{"formula": "orthorhombic ZnSnP14", "sg": "Pnma", "case": "-1.5% axial strain in the [010] direction", "xc": "WC", "energy difference ΔE with respect to the unstrained lattice [meV atom⁻¹]": 2.133, "applied uniaxial stress (σ > 0 for tension) [GPa]": -2.383}
{"formula": "Sr2Zn2As3", "sg": "C2/m", "case": "-3.6% biaxial strain in the (001) plane", "xc": "PET-OMAD-S (machine-learned potential)", "energy difference ΔE with respect to the unstrained lattice [meV atom⁻¹]": 19.89, "mean in-plane stress σ∥ (positive = tensile) [GPa]": -3.954}